Simulation summary

crystal	symmetry	case	theory	remark	surface energy [J/m²]
CsBaI3(100) surface	Pnma, orthorhombic	9.1 Å thin film	PET-OMat-S (machine-learned potential)	-	0.1
GaPSe4(100) surface	I-4, tetragonal	12.0 Å thin film	revPBE	doubtful: it includes the strain energy of another functional's geometry	0.3